HfP2 (Pnma): theory against experiment

### Density
| source | value | notes |
|---|---|---|
| r2SCAN+rVV10 | 8.18 g/cm³ | calculated |
| r2SCAN | 8.11 g/cm³ | calculated |
| measured | 8.165 g/cm³ | X-ray |